First-principles data

Calculations on the reaction MoCp(CO)2(NO)* → Mo(CO)2(NO)* + (Cp)* on Mo(321) precovered with 10.8 O per nm² (1.67 nm² surface supercell) with harmonic transition-state theory on optB88-vdW//rev-vdW-DF2 (remark: the same calculation in rev-vdW-DF2 missed its lab check on clean surfaces' barriers; the surface itself rearranges; the layer rearranges into a higher form than its reference, and a lower one may exist; only an estimate, as no saddle converged; may be too fast, as any rise to the separated fragments isn't counted) yield a log10 of the rate constant of the forward reaction in s⁻¹ at 200 °C of -12.9, a log10 of the rate constant of the forward reaction in s⁻¹ at 300 °C of -8.2, a log10 of the rate constant of the forward reaction in s⁻¹ at 400 °C of -5.0 and a log10 of the unblocked reaction probability per gas-surface encounter at 300 °C (no blocking by the layer) of -3.9.

Calculations on the reaction Al(CH3CH(CH2)CH3)(Me-amd)* → Al(CH3CH(CH2)CH3)* + Me-amd* on Al/Cu-terminated θ-CuAl2(101) (Me-amd: N,N'-dimethylacetamidinate) with harmonic transition-state theory on r2SCAN+rVV10//rev-vdW-DF2 (remark: the same calculation in rev-vdW-DF2 missed its lab check on barriers; DFT didn't follow the whole path) yield a log10 of the rate constant of the forward reaction in s⁻¹ at 200 °C of 2.0, a log10 of the rate constant of the forward reaction in s⁻¹ at 300 °C of 3.8, a log10 of the rate constant of the forward reaction in s⁻¹ at 400 °C of 5.0 and a log10 of the reverse reaction rate per site in s⁻¹ at unit coverages and 300 °C of 7.4.

With harmonic transition-state theory on RPBE//rev-vdW-DF2, we obtain for isomerization of cyclic CCCCCHCH(ads) to CCCHCHCC(ads) over Si/Ti-terminated Ti₅Si₃ (0001) (remark: the program warned about an electronic state) a log10 of the rate constant of the forward reaction in s⁻¹ at 200 °C of 3.4, a log10 of the rate constant of the forward reaction in s⁻¹ at 300 °C of 5.2, a log10 of the rate constant of the forward reaction in s⁻¹ at 400 °C of 6.5 and a log10(k_rev/s⁻¹) at 300 °C of 0.5.

With harmonic transition-state theory on RPBE//rev-vdW-DF2, we obtain for the reaction HfCpCl3* + H* → HfCl3* + CpH* on Hf/N-terminated HfN(100) (remark: the saddle is only one stage's, and another may be higher; DFT didn't follow the whole path) a log10 k_fwd (s⁻¹ per site, unit coverages) at 200 °C of -2.9, a log10 k_fwd (s⁻¹ per site, unit coverages) at 300 °C of -0.1, a log10 k_fwd (s⁻¹ per site, unit coverages) at 400 °C of 1.9 and a log10 of the reverse reaction rate per site in s⁻¹ at unit coverages and 300 °C of 10.2.

With harmonic transition-state theory on RPBE//rev-vdW-DF2, we obtain for the reaction CF2O* → CFO* + F* on Rh(100) (remark: the reactant is unbound in this method, so this means little) a log10 of the rate constant of the forward reaction in s⁻¹ at 200 °C of 11.8, a log10 of the rate constant of the forward reaction in s⁻¹ at 300 °C of 12.0 and a log10 of the rate constant of the forward reaction in s⁻¹ at 400 °C of 12.2.

With harmonic transition-state theory on rev-vdW-DF2, we obtain for the reaction AlH(CH3)2* → AlH(CH3)* + CH3* on Al-terminated RuAl(100) precovered with 1.9 tmm per nm² (1.07 nm² cell, tmm: trimethylenemethane) (remark: this method missed its lab check on clean surfaces' barriers) a log10 of the rate constant of the forward reaction in s⁻¹ at 200 °C of 1.4, a log10 of the rate constant of the forward reaction in s⁻¹ at 300 °C of 3.4, a log10 of the rate constant of the forward reaction in s⁻¹ at 400 °C of 4.8, a log10 of the reverse reaction rate per site in s⁻¹ at unit coverages and 300 °C of 6.5 and a log10 of the unblocked reaction probability per gas-surface encounter at 300 °C (no blocking by the layer) of 0.0.

With harmonic transition-state theory on r2SCAN+rVV10//rev-vdW-DF2, we obtain for the reaction Al(CH3CH(CH2)CH3)3* → Al(CH3CH(CH2)CH3)2* + CH3CH(CH2)CH3* on Al/Ni-terminated NiAl(110) precovered with 2.4 Me-amd per nm² (1.64 nm² cell, Me-amd: N,N'-dimethylacetamidinate) (remark: the same calculation in rev-vdW-DF2 missed its lab check on clean surfaces' barriers; it may split as it lands; the layer rearranges into a higher form than its reference, and a lower one may exist; may be too fast, as any rise to the separated fragments isn't counted) a log10 of the rate constant of the forward reaction in s⁻¹ at 200 °C of 5.7, a log10 of the rate constant of the forward reaction in s⁻¹ at 300 °C of 6.3 and a log10 of the rate constant of the forward reaction in s⁻¹ at 400 °C of 6.8.

With harmonic transition-state theory on r2SCAN+rVV10//rev-vdW-DF2, we obtain for the reaction Ir(C2H4)2(Cp)* → Ir(cyclo[CCHCHCHCH])(C2H4)2* + H* on Ir(111) (remark: the same calculation in rev-vdW-DF2 missed its lab check on barriers; the barrier may be too low, as DFT didn't follow the whole path; no saddle, as the path falls straight to the products) a log10 of the rate constant of the forward reaction in s⁻¹ at 200 °C of 11.8, a log10 of the rate constant of the forward reaction in s⁻¹ at 300 °C of 12.1 and a log10 of the rate constant of the forward reaction in s⁻¹ at 400 °C of 12.2.

Calculations on the dissociation of adsorbed SiH₃Cl into adsorbed SiH₂Cl and H on the Cl-covered, Si-terminated CoSi₂(111) surface (9.9 Cl nm⁻²) (1.12 nm² surface supercell) with harmonic transition-state theory on r2SCAN+rVV10//rev-vdW-DF2 (remark: the same calculation in rev-vdW-DF2 missed its lab check on clean surfaces' barriers; the surface itself rearranges; the layer has a lower arrangement that the search missed; the layer rearranges into a higher form than its reference, and a lower one may exist; may include a further rebuilding of the surface; DFT didn't follow the whole path) yield a log10 of the rate constant of the forward reaction in s⁻¹ at 200 °C of -10.0, a log10 of the rate constant of the forward reaction in s⁻¹ at 300 °C of -6.3 and a log10 of the rate constant of the forward reaction in s⁻¹ at 400 °C of -3.7.

With harmonic transition-state theory on r2SCAN+rVV10//rev-vdW-DF2, we obtain for the reaction Ru(C2H5)Cp(CO)2* → Ru(C2H5)(CO)2* + (Cp)* on Ru(0001) precovered with 7.5 NH per nm² (1.59 nm² surface supercell) (remark: the same calculation in rev-vdW-DF2 missed its lab check on clean surfaces' barriers; the layer has a lower arrangement that the search missed; may be too fast, as any rise to the separated fragments isn't counted) a log10 of the rate constant of the forward reaction in s⁻¹ at 200 °C of -6.3, a log10 of the rate constant of the forward reaction in s⁻¹ at 300 °C of -2.5 and a log10 of the rate constant of the forward reaction in s⁻¹ at 400 °C of 0.2.

Calculations on the formation of CH₂N* and H* from adsorbed CH₂NH on (010)-oriented ScSi with Sc/Si surface termination (Miller indices for c < a < b) with harmonic transition-state theory on optB88-vdW//rev-vdW-DF2 (remark: the same calculation in rev-vdW-DF2 missed its lab check on barriers) yield a log10 of the rate constant of the forward reaction in s⁻¹ at 200 °C of 3.1, a log10 of the rate constant of the forward reaction in s⁻¹ at 300 °C of 4.9, a log10 of the rate constant of the forward reaction in s⁻¹ at 400 °C of 6.1, a log10 of the reverse reaction rate per site in s⁻¹ at unit coverages and 300 °C of 1.6 and a log₁₀ of the surface reaction probability per collision from the gas phase at 300 °C of 0.0.

Calculations on the reaction H2* + O* → OH* + H* on Si-terminated Mo3Si(110) precovered with 14.8 Si per nm² (1.35 nm² surface supercell) with harmonic transition-state theory on RPBE//rev-vdW-DF2 (remark: the surface itself rearranges; the layer has a lower arrangement that the search missed; the barrier may be too high, as the path starts above the reactants' lowest state; a lower path, on which other bonds change too, may exist) yield a log10 k_fwd (s⁻¹ per site, unit coverages) at 200 °C of -12.5, a log10 k_fwd (s⁻¹ per site, unit coverages) at 300 °C of -8.8, a log10 k_fwd (s⁻¹ per site, unit coverages) at 400 °C of -6.2 and a log10 of the reverse reaction rate per site in s⁻¹ at unit coverages and 300 °C of -3.4.

Calculations on the reaction Al(CH3)* → Al* + CH3* on Al/Co-terminated CoAl(110) precovered with 7.7 Al(CH3) per nm² (0.91 nm² surface supercell) with harmonic transition-state theory on r2SCAN+rVV10//rev-vdW-DF2 (remark: the same calculation in rev-vdW-DF2 missed its lab check on clean surfaces' barriers; the energy of spin polarization is rev-vdW-DF2's; no saddle, and the path may rise further; the slab's lower magnetic state isn't used) yield a log10 of the rate constant of the forward reaction in s⁻¹ at 200 °C of -14.4, a log10 of the rate constant of the forward reaction in s⁻¹ at 300 °C of -9.3, a log10 of the rate constant of the forward reaction in s⁻¹ at 400 °C of -5.7 and a log10 of the reverse reaction rate per site in s⁻¹ at unit coverages and 300 °C of 9.3.

With harmonic transition-state theory on rev-vdW-DF2, we obtain for cyclo[CH(CH₃)CH₂CH₂CH₂CH₂]* → cyclo[C(CH₃)CH₂CH₂CH₂CH₂]* + H* on the Si-terminated HfSi(210) surface (b < c < a setting) (remark: this method missed its lab check on barriers) a log10 of the rate constant of the forward reaction in s⁻¹ at 200 °C of 2.7, a log10 of the rate constant of the forward reaction in s⁻¹ at 300 °C of 4.3, a log10 of the rate constant of the forward reaction in s⁻¹ at 400 °C of 5.5, a log10 of the reverse reaction rate per site in s⁻¹ at unit coverages and 300 °C of 9.0 and a log₁₀ of the surface reaction probability per collision from the gas phase at 300 °C of -6.9.

Calculations on the reaction Co(EtCp)2* + H* → Co(EtCp)* + EtCpH* on Co(0001) (EtCpH: 1-ethylcyclopentadiene) with harmonic transition-state theory on RPBE//rev-vdW-DF2 (remark: the path may rise further; an H atom lies under the surface at this top, so a lower path may exist; only an estimate, as no saddle converged) yield a log10 k_fwd (s⁻¹ per site, unit coverages) at 200 °C of -5.6, a log10 k_fwd (s⁻¹ per site, unit coverages) at 300 °C of -2.5, a log10 k_fwd (s⁻¹ per site, unit coverages) at 400 °C of -0.3 and a log10 of the reverse reaction rate per site in s⁻¹ at unit coverages and 300 °C of -4.8.

With harmonic transition-state theory on RPBE//rev-vdW-DF2, we obtain for the reaction Zr(cyclo[C(CH2)CHCHCHCH])(CH3O)(MeCp)(CH3)* → Zr(CH3O)(MeCp)(CH3)* + cyclo[C(CH2)CHCHCHCH]* on Si-terminated ZrSi2(021) (axes c < a < b) a log10 of the rate constant of the forward reaction in s⁻¹ at 200 °C of -4.4, a log10 of the rate constant of the forward reaction in s⁻¹ at 300 °C of -1.3, a log10 of the rate constant of the forward reaction in s⁻¹ at 400 °C of 0.8 and a log10 of the reverse reaction rate per site in s⁻¹ at unit coverages and 300 °C of -0.1.